{"compound": "Tl2Cr2PbO8", "space_group": "R-3m", "system": "Ge_Cr center, 1 out of 4", "method": "DFT-PBEsol", "energy of substitution [eV]": 4.5}
{"compound": "Sc6WSb2", "space_group": "P31m", "system": "neutral V_Sc center (11-fold site), 27-atom supercell, referenced to the pure elements", "method": "vdW-DF3-opt1", "remark": "doubtful: it includes the strain energy of another functional's geometry", "defect formation enthalpy ΔH_f [eV]": 2.6}
{"compound": "Co5B2Si", "space_group": "Fmmm", "method": "AM05", "N(E) within ~0.4 eV of E_F [states/eV per atom]": 1.055, "spin polarisation in the vicinity of the Fermi level [%]": -23.13, "highest spin magnetic moment among all atomic sites [μ_B]": 0.510}
{"compound": "AuAg4", "space_group": "R-3m", "system": "(10-11) slab, 7.4 Å thick film", "method": "PET-OMAD-S (machine-learned potential)", "specific surface energy [J/m^2]": 1.2}
{"compound": "Mg4SnGe3N8", "space_group": "P1", "method": "PET-OMAD-S (machine-learned potential)", "bulk modulus B_0 [GPa]": 143}
{"compound": "Y6BS5", "space_group": "C2/m", "method": "DFT-PBEsol", "ΔH_f [eV/atom]": -1.9}
{"compound": "ordered Al2Te2.5S0.5", "space_group": "Cm", "method": "evGW0@r2SCAN", "theoretical energy band gap [eV]": 2.8}
{"compound": "ZrNbO4", "space_group": "I4_1md", "system": "(110) slab, 9.6 Å thick film", "method": "DFT-PBEsol", "conduction band minimum below the vacuum level [eV]": 4.0}
{"compound": "Hf4SiN3", "space_group": "P6_3/mmc", "method": "DFT (LDA)", "N(E) within ~0.4 eV of E_F [states/eV per atom]": 0.361}
{"compound": "La2NiGaO6", "space_group": "C2/m", "system": "neutral V_O center (site 2 of 2), 40-atom supercell", "method": "DFT-PBEsol", "remark": "doubtful", "net spin magnetization integrated over the cell [μ_B]": 4}
{"compound": "AgP2BiSe6", "space_group": "R-3", "system": "isolated sheet, layer count 2", "method": "HSE06@PBE", "conduction band minimum below the vacuum level [eV]": 3.7}
{"compound": "Li2InSbSe4", "space_group": "I-4m2", "system": "(100) surface, 11.1 Å film", "method": "hybrid DFT (HSE06)", "theoretical direct band gap [eV]": 0.750}
{"compound": "La2Cu3ZnAl4", "space_group": "P-4m2", "system": "neutral Zn_Cu center (4-fold site), 30-atom supercell", "method": "WC", "N(E) within ~0.4 eV of E_F [states/eV per atom]": 0.564}
{"compound": "Ba4Mg4Bi2SbAsH4", "space_group": "Pm", "method": "MS-PBEl", "V/N [A^3/atom]": 26}
{"compound": "TaW3N4", "space_group": "C2", "method": "DFT-PBEsol", "theoretical energy band gap [eV]": 0.0}
{"compound": "Hf2ZnIn", "space_group": "P4/mmm", "system": "(110) surface, 6.4 Å film", "method": "r2SCAN+SOC", "N(E) within ~0.2 eV of E_F [states/eV per atom]": 0.942}
{"compound": "Ni2AuGa", "system": "(100) surface slab, approximately 9 Å thick, indexed in the ordered unit cell, with Pt on the outermost Ni sites", "method": "optB88-vdW", "N(E) within ~0.2 eV of E_F [states/eV per atom]": 0.487}
{"compound": "ScAg8", "space_group": "I4/mmm", "system": "(110) slab, 18.3 Å thick film", "method": "DFT-PBEsol", "work function Φ [eV]": 4.3}
{"compound": "SnSi5C4Ge2", "space_group": "Pmm2", "system": "neutral Si vacancy (site 5 of 5), 48-atom cell, from the pure elements", "method": "hybrid DFT (HSE06)", "remark": "doubtful: it includes the strain energy of another functional's geometry", "defect formation enthalpy ΔH_f [eV]": -1.3}
{"compound": "TiNi2Si3", "space_group": "I4/mmm", "system": "Cu substituting for Ni (5-fold site), 1 in 16", "method": "hybrid DFT (HSE06)", "N(E) within ~0.4 eV of E_F [states/eV per atom]": 0.318}
{"compound": "MgI2", "space_group": "R-3m", "system": "sheet, 1 layer", "method": "optB86b-vdW", "theoretical energy band gap [eV]": 3.7}
{"compound": "Ag2La4HgSn", "space_group": "Pmmm", "method": "DFT (r2SCAN)", "lattice parameter a [Å]": 3.821, "b-axis lattice constant [Å]": 7.717, "length of lattice vector c [Å]": 7.882}
{"compound": "Ta2W4Mo", "space_group": "Cm", "system": "(010) slab, 9.0 Å thick film", "method": "hybrid DFT (HSE06)", "N(E) within ~0.2 eV of E_F [states/eV per atom]": 0.495}
{"compound": "MoNiSi", "space_group": "Pnma", "system": "(100) slab, 8.9 Å thick film", "method": "r2SCAN+rVV10", "N(E) within ~0.2 eV of E_F [states/eV per atom]": 0.548}
{"compound": "Bi2Si3O9", "space_group": "P6_3/m", "system": "W_Si center, 1 out of 6", "method": "DFT (LDA)", "remark": "doubtful: it includes the strain energy of another functional's geometry", "energy of substitution [eV]": 5.0}
{"compound": "RbLi2BiCl6", "space_group": "R-3", "method": "DFT-PBEsol", "Debye characteristic temperature from elastic data [K]": 172.2}
{"compound": "chalcopyrite ZnGeP2", "space_group": "I-42d", "system": "Pb_Zn center, 1 out of 8", "method": "DFT (r2SCAN)", "lattice parameter a [Å]": 5.522, "length of lattice vector c [Å]": 10.82, "mean dopant–neighbour distance over the 4 closest atoms [Å]": 2.706, "change in cell volume per atom [%]": 3.569}
{"compound": "Al3InPAsSb2", "space_group": "Amm2", "method": "DFT-PBEsol", "harmonic mean of the directional hole effective masses [m_0]": 0.185, "Hill shear modulus [GPa]": 30.86, "Hill Young's modulus E_H [GPa]": 79.08, "maximum zone-centre phonon frequency ω_max of the modelled cell [cm⁻¹]": 355.5, "enthalpy of mixing ΔH_mix from the Amm2 end members Al4PAsSb2 and In4PAsSb2 [meV atom⁻¹]": 16.23, "Poisson's ratio ν_H in the Hill approximation": 0.281}
{"compound": "CaIrSn", "space_group": "P31m", "method": "DFT (r2SCAN)", "lattice parameter a [Å]": 7.181, "length of lattice vector c [Å]": 4.311}
{"compound": "W2N3", "space_group": "Cm", "system": "Mo_W center (site 1 of 3), 1 out of 12", "method": "DFT (r2SCAN)", "lattice parameter a [Å]": 4.990, "b-axis lattice constant [Å]": 8.588, "length of lattice vector c [Å]": 5.336, "mean dopant–neighbour distance over the 6 closest atoms [Å]": 2.081, "change in cell volume per atom [%]": -0.154}
{"compound": "Sc4RhNi2Zn", "space_group": "R-3m", "system": "Cd_Zn center, 1 out of 4", "method": "r2SCAN+rVV10+SOC", "N(E) within ~0.4 eV of E_F [states/eV per atom]": 0.619}
{"compound": "Pd5Ag2", "space_group": "C2/c", "method": "PET-MAD-S 1.6 (machine-learned potential)", "ΔH_f [eV/atom]": 0.0}